Computed values

organosilicate glass (SiCOH) with CH3/Si = 1/3 (Si30C10O55H30 model), reaction Si-CH3 + H2S → Si-SH + CH4 of one molecule with one Si-CH3 bond, one bond chosen as representative, 1.84 Å long, coordination 3 O + 1 C at the attacked Si and 3 H + 1 Si at the leaving C, angles to the bond at that C 107°, 113°, 114°
functional: r²SCAN on r²SCAN+rVV10 geometries
remark: barely checked against measurements; the glass is a bond-switching model; probably about 0.2 eV too low, to judge by coupled cluster on molecules
E(TS) − E(free molecule) − E(empty glass): 2.54 eV
reaction barrier measured from the molecule's most stable state beside the bond: 2.73 eV

amorphous 3:2:1 indium-gallium-zinc oxide, In atom (bonded to 5 O; 2.59 Å from the defect) at an O vacancy (charge +2; the missing O was bonded to 4 In; nearest metals In at 2.3 Å, In at 2.4 Å, In at 2.6 Å, In at 2.7 Å and Ga at 3.3 Å)
functional: r²SCAN
remark: not checked against measurements; a learned potential made the glass; the structure isn't a minimum in HSE06; without the cell's charged background, about 0.2 eV higher per unit of positive charge; with the core hole its sign may differ
initial-state ΔBE(In 1s) vs. the In mean in the defect-free film: 0.07 eV
In 1s BE shift (initial state only, same atom, defective minus pristine): 0.12 eV

S substituting for O near the interface of amorphous HfO2 on single-layer MoS2, at a depth of 0.9 Å in amorphous HfO2 from interface 2, 3-fold coordinated by Hf
functional: HISS
remark: one site in one model; a nearby site is lower; a lower state of another sort isn't counted; includes a wider rearrangement of the stack; the same calculation in HSE06 missed its lab check
defect level (+2/0) above the valence band edge of monolayer MoS2: 1.64 eV

gaseous ZnCl(OiPr), name: chloro(isopropoxo)zinc
functional: binary-encounter-Bethe (BEB) theory on G0W0 levels//ωB97X-D3(BJ)
remark: not checked against measurements
electron energy at the ionization cross section maximum: 81 eV

F-43m phase of SiGe with Be-for-Si substitution at 6.25% of the Si positions (doping level 1.5×10²¹ cm⁻³), ordered-alloy model without spin-orbit coupling, periodic arrangement of neutral dopant atoms, undoped bulk r2SCAN cell dimensions
functional: TASK on r²SCAN geometries
remark: not checked against measurements; the Fermi level is uncertain
hole Fermi energy measured down from the top of the valence band: 0.776 eV
Fermi level position below the conduction band minimum: 1.751 eV

OH-terminated amorphous SiO2 (4.1 OH nm⁻²), C atom (in a molecule with no bond to the surface; bonded to 3 H and C; one of 2 alike) of intact adsorbed iPrOH, adsorbed at an areal density of 0.69/nm²
functional: r²SCAN ΔSCF on r²SCAN+rVV10 geometries
remark: not checked against measurements; one small patch, and a learned potential made the glass; the surface is metastable, as it has a lower form
core-level C 1s binding-energy shift relative to C bonded to 3 H and C in gaseous iPrOH, a mean over 2 such atoms: -0.52 eV
initial-state part of the C 1s shift (relative to C bonded to 3 H and C in gaseous iPrOH, a mean over 2 such atoms): 0.32 eV
final-state (screening) part of the C 1s shift (relative to C bonded to 3 H and C in gaseous iPrOH, a mean over 2 such atoms): -0.84 eV

cluster of 6 Sn atoms on Si(111) with each top Si atom bonded to one CH3, most stable structure located, not reacted with the substrate
functional: rev-vdW-DF2
remark: the same calculation in r2SCAN+rVV10 missed its lab check; the program warned about an electronic state
cluster binding energy per atom with respect to atoms in vacuum (> 0 if bound): 2.73 eV

O vacancy holding one H in amorphous In-Sn oxide (In:Sn = 5:1), site average
functional: HSE
remark: a learned potential made the glass; not checked against measurements; leaves out levels buried in the valence band, so may be too shallow; some of its traps are shallow in r2SCAN, and may ionise in a larger cell
occupied KS defect level relative to the CBM, charge state -1: -0.53 eV